Calculated properties

| compound | symmetry | case | theory | remark | result |
|---|---|---|---|---|---|
| amorphous InGaZnO4 of low density (4.75 g/cm³) | - | O atom (neighbours Ga at 1.86 Å (which has 3 O), Zn at 1.88 Å (4 O), In at 2.23 Å (6 O), Zn at 2.31 Å (5 O); 2.87 Å from the defect) at interstitial H (charge -1; as H on metal; nearest metals Ga at 1.6 Å, Zn at 2.4 Å, Ga at 3.3 Å, Zn at 3.4 Å and Zn at 3.5 Å) | LAK ΔSCF on r2SCAN geometries | not checked against measurements; a learned potential made the glass; usually not the lowest form at this charge; without the cell's charged background, about 0.2 eV higher per unit of positive charge | core-level O 1s binding-energy shift (relative to its element's mean in the defect-free film) -0.11 eV |
| α-quartz silicon(IV) oxide | P3_221 | P_Si-H_i complex, charge 0, atom: O with 1 P at 1.63 Å and 1 Si at 1.64 Å, 1.6 Å from the defect | HSE06 ΔSCF on r2SCAN geometries | such values missed their lab check | core-level O 1s binding-energy shift (relative to the perfect crystal) 0.01 eV |
| alpha-Al2O3 | R-3c | S on O's site, charge 0, atom: O with 4 Al at 1.80 to 2.04 Å, 3.8 Å from the defect | r2SCAN ΔSCF | such values missed their lab check | core-level O 1s binding-energy shift (relative to the perfect crystal) 0.34 eV; initial-state part of the O 1s shift (relative to the perfect crystal) 0.27 eV; final-state (screening) part of the O 1s shift (relative to the perfect crystal) 0.07 eV |